DFT results

trigonal Hg₃Cd₃S₂Te₄ (space group P3m1) / SCAN+rVV10 / formation energy: -0.31 eV per atom
V2WRu3Si3 (space group Amm2) / OFR2 (remark: doubtful: it includes the strain energy of another functional's geometry) / formation energy: -0.37 eV per atom